DFT results

crystal, symmetry, case, method, remark, result
CaPbMo2O8, I-4, -, GGA-PBEsol, -, elastic modulus C13 52.40 GPa; elastic modulus C33 107.5 GPa; elastic modulus C44 28.22 GPa; median optical excitation energy 6.647 eV; ν (Hill average) 0.324; polycrystalline longitudinal sound velocity 4.563 km s⁻¹
Be₄KAs₃, P4/mmm, -, BEEF-vdW, -, elastic modulus C13 19.80 GPa; elastic modulus C33 71.81 GPa; elastic modulus C44 21.54 GPa; ν (Hill average) 0.241; polycrystalline longitudinal sound velocity 4.970 km s⁻¹; S-wave velocity of the polycrystalline material 2.904 km s⁻¹
Pt₃GdGe, P4mm, -, HISS, -, elastic modulus C13 95.02 GPa; elastic modulus C33 224.2 GPa; elastic modulus C44 46.74 GPa; maximum local spin moment 7.087 μB; ν (Hill average) 0.307; polycrystalline longitudinal sound velocity 3.888 km s⁻¹
Al₃CoRh₂, P4/mmm, -, GGA-PBEsol, -, elastic modulus C13 135.9 GPa; elastic modulus C33 351.7 GPa; elastic modulus C44 128.0 GPa; maximum local spin moment 0.276 μB; ν (Hill average) 0.263; polycrystalline longitudinal sound velocity 6.860 km s⁻¹
Ni₂Nb, I4/mmm, -, GGA-PBEsol, -, elastic modulus C13 152.3 GPa; elastic modulus C33 401.8 GPa; elastic modulus C44 81.95 GPa; ν (Hill average) 0.359
MnVCaP₂, I4̄m2, -, rVV10, doubtful: it relaxed to a cell whose proportions differ from the given one's by over 8%, elastic modulus C13 51.85 GPa; elastic modulus C33 77.03 GPa; elastic modulus C44 21.62 GPa; maximum local spin moment 2.134 μB; magnetocrystalline anisotropy K per atom (K > 0 for an easy axis) 0.045 meV atom⁻¹; MAE per unit volume (positive for easy-axis anisotropy) 0.425 MJ/m³
Ir₂RuTi, P4/mmm, -, GGA-PBEsol, -, elastic modulus C13 237.7 GPa; elastic modulus C33 455.9 GPa; elastic modulus C44 219.9 GPa; ν (Hill average) 0.276; polycrystalline longitudinal sound velocity 5.780 km s⁻¹; S-wave velocity of the polycrystalline material 3.215 km s⁻¹
CoNi5, P-62m, -, r²SCAN, -, elastic modulus C13 137.6 GPa; elastic modulus C33 395.8 GPa; elastic modulus C44 66.39 GPa; maximum local spin moment 2.075 μB; ν (Hill average) 0.327; polycrystalline longitudinal sound velocity 6.072 km s⁻¹
Mg₄KPAs₂, P4/mmm, -, r²SCAN, -, elastic modulus C13 8.00 GPa; elastic modulus C33 46.62 GPa; elastic modulus C44 1.80 GPa; ν (Hill average) 0.319
GaCr₃Mn₂S₈, R3̄m, -, GGA-PBEsol, not the ground state, elastic modulus C13 66.55 GPa; elastic modulus C33 151.2 GPa; elastic modulus C44 29.67 GPa; maximum local spin moment 4.016 μB; ν (Hill average) 0.340; polycrystalline longitudinal sound velocity 5.875 km s⁻¹
PtVSe₂Te₂, P3̄m1, -, rVV10, -, elastic modulus C13 29.90 GPa; elastic modulus C33 44.27 GPa; elastic modulus C44 20.52 GPa; maximum local spin moment 1.477 μB; ν (Hill average) 0.322
SrBa₂S₃, P3̄m1, -, r²SCAN, -, elastic modulus C13 32.86 GPa; elastic modulus C33 76.70 GPa; elastic modulus C44 36.07 GPa; ν (Hill average) 0.249; polycrystalline longitudinal sound velocity 4.563 km s⁻¹; S-wave velocity of the polycrystalline material 2.637 km s⁻¹
GaAl₂Sc₂N₅, R3̄m, -, GGA-PBEsol, -, elastic modulus C13 95.39 GPa; elastic modulus C33 503.3 GPa; elastic modulus C44 121.2 GPa; ν (Hill average) 0.243; polycrystalline longitudinal sound velocity 9.333 km s⁻¹; S-wave velocity of the polycrystalline material 5.438 km s⁻¹
PbSrTeO₆, P312, -, GGA-PBEsol, -, elastic modulus C13 49.08 GPa; elastic modulus C33 88.17 GPa; elastic modulus C44 37.13 GPa; ν (Hill average) 0.304; polycrystalline longitudinal sound velocity 4.696 km s⁻¹; S-wave velocity of the polycrystalline material 2.494 km s⁻¹
Mn₃NbHf₂, R3̄m, -, r²SCAN, -, elastic modulus C13 57.91 GPa; elastic modulus C33 249.9 GPa; elastic modulus C44 47.53 GPa; maximum local spin moment 2.428 μB; ν (Hill average) 0.255; polycrystalline longitudinal sound velocity 4.526 km s⁻¹
CaTlSbBr₆, P312, -, GGA-PBEsol, -, elastic modulus C13 11.37 GPa; elastic modulus C33 13.86 GPa; elastic modulus C44 6.78 GPa; ν (Hill average) 0.350; polycrystalline longitudinal sound velocity 2.231 km s⁻¹; S-wave velocity of the polycrystalline material 1.071 km s⁻¹
AlRhMo₂, P4/mmm, on the lattice of Mo2RhCo, r²SCAN, -, elastic modulus C13 278.4 GPa; elastic modulus C33 362.5 GPa; elastic modulus C44 204.5 GPa; ν (Hill average) 0.333; polycrystalline longitudinal sound velocity 7.023 km s⁻¹; S-wave velocity of the polycrystalline material 3.512 km s⁻¹
RhRbSe₂, R3̄m, -, r²SCAN, -, elastic modulus C13 35.56 GPa; elastic modulus C33 78.08 GPa; elastic modulus C44 30.85 GPa; ν (Hill average) 0.271; polycrystalline longitudinal sound velocity 4.112 km s⁻¹; S-wave velocity of the polycrystalline material 2.305 km s⁻¹
Pt₉FeV₂, P4/mmm, -, r²SCAN, -, elastic modulus C13 202.8 GPa; elastic modulus C33 355.1 GPa; elastic modulus C44 129.9 GPa; maximum local spin moment 3.627 μB; ν (Hill average) 0.315; polycrystalline longitudinal sound velocity 4.692 km s⁻¹
K₄Na₂AsBi, P6̄m2, -, r²SCAN, -, elastic modulus C13 6.82 GPa; elastic modulus C33 29.77 GPa; elastic modulus C44 8.50 GPa; ν (Hill average) 0.234; polycrystalline longitudinal sound velocity 3.241 km s⁻¹; S-wave velocity of the polycrystalline material 1.909 km s⁻¹
TiMnSb₂, P3̄m1, -, HSE, -, elastic modulus C13 48.67 GPa; elastic modulus C33 108.7 GPa; elastic modulus C44 64.23 GPa; maximum local spin moment 4.354 μB; ν (Hill average) 0.247; polycrystalline longitudinal sound velocity 4.404 km s⁻¹
AgRb₅As₂, R3̄m, -, WC, -, elastic modulus C13 6.09 GPa; elastic modulus C33 42.13 GPa; elastic modulus C44 4.08 GPa; ν (Hill average) 0.321; polycrystalline longitudinal sound velocity 2.666 km s⁻¹; S-wave velocity of the polycrystalline material 1.369 km s⁻¹
Li2MgCdSb2, P-4m2, on the lattice of Li2MgCdBi2, GGA-PBEsol, -, elastic modulus C13 16.44 GPa; elastic modulus C33 54.72 GPa; elastic modulus C44 25.56 GPa; ν (Hill average) 0.191; polycrystalline longitudinal sound velocity 3.779 km s⁻¹; S-wave velocity of the polycrystalline material 2.336 km s⁻¹
TaWV2S8, P3m1, -, r²SCAN+D3(BJ), -, elastic modulus C13 8.43 GPa; elastic modulus C33 51.35 GPa; elastic modulus C44 12.33 GPa; maximum local spin moment 0.979 μB; ν (Hill average) 0.241
Co₂YSb₂, I4/mmm, -, DFT-LDA, -, elastic modulus C13 101.2 GPa; elastic modulus C33 186.9 GPa; elastic modulus C44 44.96 GPa; maximum local spin moment 0.643 μB; magnetocrystalline anisotropy K per atom (K > 0 for an easy axis) 0.058 meV atom⁻¹; MAE per unit volume (positive for easy-axis anisotropy) 0.515 MJ/m³
ZnEu₂H₆, P3̄m1, -, GGA-PBEsol, -, elastic modulus C13 34.08 GPa; elastic modulus C33 119.3 GPa; elastic modulus C44 46.97 GPa; maximum local spin moment 6.662 μB; ν (Hill average) 0.201; polycrystalline longitudinal sound velocity 4.320 km s⁻¹
AlCu₂Au, P4/mmm, -, r²SCAN, -, elastic modulus C13 132.6 GPa; elastic modulus C33 185.6 GPa; elastic modulus C44 75.76 GPa; ν (Hill average) 0.355; polycrystalline longitudinal sound velocity 4.536 km s⁻¹; S-wave velocity of the polycrystalline material 2.149 km s⁻¹
Fe₂CrScC, P4/mmm, -, GGA-PBEsol, -, elastic modulus C13 116.0 GPa; elastic modulus C33 426.9 GPa; elastic modulus C44 69.75 GPa; ν (Hill average) 0.306; polycrystalline longitudinal sound velocity 7.334 km s⁻¹; S-wave velocity of the polycrystalline material 3.879 km s⁻¹
Co₆FeGe, P6̄m2, -, DFT-LDA, -, elastic modulus C13 142.1 GPa; elastic modulus C33 420.7 GPa; elastic modulus C44 82.30 GPa; maximum local spin moment 2.095 μB; magnetocrystalline anisotropy K per atom (K > 0 for an easy axis) -0.117 meV atom⁻¹; MAE per unit volume (positive for easy-axis anisotropy) -1.822 MJ/m³
GaAl3P3As, R3m, -, DFT-LDA, -, elastic modulus C13 43.34 GPa; elastic modulus C33 168.8 GPa; elastic modulus C44 43.33 GPa; ν (Hill average) 0.259; Vickers hardness (empirical model) 7.385 GPa; polycrystalline longitudinal sound velocity 6.828 km s⁻¹
Zr2HgAl, P4/mmm, -, SOGGA, -, elastic modulus C13 96.90 GPa; elastic modulus C33 164.7 GPa; elastic modulus C44 90.94 GPa; ν (Hill average) 0.311; polycrystalline longitudinal sound velocity 4.567 km s⁻¹; S-wave velocity of the polycrystalline material 2.391 km s⁻¹
ZnCd₂MgSe₄, P4̄2m, -, GAM, -, elastic modulus C13 33.59 GPa; elastic modulus C33 55.60 GPa; elastic modulus C44 24.64 GPa; ν (Hill average) 0.309; polycrystalline longitudinal sound velocity 3.774 km s⁻¹; S-wave velocity of the polycrystalline material 1.983 km s⁻¹